First-principles data

We ran RPBE on W diffusion along the (11-23)[1-100] symmetric tilt grain boundary in hcp Ru (remark: the same calculation in r2SCAN missed its lab check) and found that its energy difference between substitutional W and the most stable state of W there is 0.00 eV, its relative energy of the substitutional W–vacancy pair on Ru sites, referenced to the most stable W state there is 1.56 eV and its energy penalty for W as an interstitial or interstitialcy relative to its most stable state there is 1.63 eV.

When the reaction NiCp(NO)* → Ni(cyclo[CCHCHCHCH])(NO)* + H* on Al-terminated Ni2Al3(10-11) is calculated with rev-vdW-DF2 (remark: this method missed its lab check; it probably has a faster way to split; only an estimate, as no saddle converged; further bonds break past the saddle), the transition-state energy relative to the adsorbed reactant is 0.44 eV and the transition-state level on the energy profile, with the gas-phase reactant as zero is -2.81 eV.

We ran optB86b-vdW on r2SCAN geometries on osmium impurity atoms dissolved in Nb2N (diniobium nitride) (P-31m, No. 162) (chemical potentials bounded by the elemental phases or spontaneous vacancy formation, competing compounds not considered) (remark: the same calculation in r2SCAN missed its lab check) and found that its equilibrium activation energy for diffusion by the Nb vacancy mechanism, relative to its most stable site (Nb-rich limit) is 5.69 eV and its equilibrium activation energy Q for diffusion via Nb vacancies in the N-rich limit, measured from its lowest-energy site is 4.11 eV.

We ran HSE06 on r2SCAN geometries on CdSe:Br (wurtzite, P63mc) with Br_Se on 6.25% of the Se sublattice, 1.1×10²¹ cm⁻³ (neutral dopants in a periodic supercell, lattice constants fixed at the undoped r2SCAN+rVV10 values, without SOC) (remark: this method missed its lab check) and found that its Moss–Burstein shift from rigid-band filling of the pure host to the same electron concentration is 1.606 eV, its electron optical mass (pristine host, rigid-band model, same carrier concentration) is 0.443 m₀ and its unscreened plasmon energy of the undoped host at matched electron density in the rigid-band approximation (RBA) is 1.85 eV.